At the r2SCAN+rVV10 level, the (0001) surface of SnO2 in P3221 (12.5 Å film) shows a surface energy of 0.70 J/m2.
At the DFT (PBEsol) level, the (110) surface of ZrAlC2 in P4/mmm (9.1 Å film) shows a mean distance to the nearest neighbour of 2.171 Å, a distance between the film's outermost nuclei of 6.918 Å and a shortest distance between two atoms of 2.082 Å.
As measured, NiSi (Pnma) has a work function of 4.82 eV. According to DFT (PBEsol), the (001) surface of MnP-type NiSi in Pnma (13.8 Å film) has a work function of 4.49 eV.
According to LAK, a neutral hydrogen vacancy defect (VH) in K$_2$HCl in R$\bar{3}$m, #166 (28-atom host supercell) has a net spin moment of the cell of 1 μB and a largest spin moment on one atom of 0.014 μB.
At the DFT (PBEsol) level, a (010)-oriented Y$_2$Mn$_2$AlSb surface in Amm2, #38 (5.9 Å thick) shows a mean distance to the nearest neighbour of 2.688 Å, a distance between the film's outermost nuclei of 4.431 Å and a shortest distance between two atoms of 2.462 Å.
At the r2SCAN0 level, a 2D slab of CdCl2-type NiCl$_2$ in R$\bar{3}$m, #166 (layer count 2) shows an electron affinity of 3.10 eV.
According to DFT (PBEsol), Fe substituting for Co (site 9 of 9) in Co9Cu5 in P3m1 (3.7% Fe) has a density of states within about 0.4 eV of the Fermi level of 0.878 states/eV per atom, a spin polarisation near the Fermi level of -51.32 %, a net spin moment of the cell of 42.67 μB and a largest spin moment on one atom of 2.491 μB.
According to HSE06@PBE, a (110)-oriented HfSiO$_4$ surface in F$\bar{4}$3m, #216 (11.7 Å thick) has an ionization energy of 6.82 eV.
According to PET-MAD-S 1.6 (machine-learned potential), a (001)-oriented WMo$_2$Si$_6$ surface in C222, #21 (19.9 Å thick) has a surface energy of 1.75 J/m2.
According to DFT (r2SCAN), Li4Zn4AsP3 in P-43m has a static permittivity of 14.6.
At the PBEsol+D3(BJ) level, a neutral indium-on-aluminum antisite (InAl) (site 2 of 3) in In$_2$GaAl$_3$N$_6$ in P3m1, #156 (36-atom host supercell) shows a theoretical widest gap near the Fermi level of 0.775 eV and a theoretical gap between filled and empty levels of 0.775 eV.
At the DFT (r2SCAN) level, a germanium dopant on a gallium site (GeGa) in ScInGaN$_3$ in P3m1, #156 (1 out of 4) shows a theoretical widest gap near the Fermi level of 0.907 eV and a theoretical gap between filled and empty levels of 0.000 eV.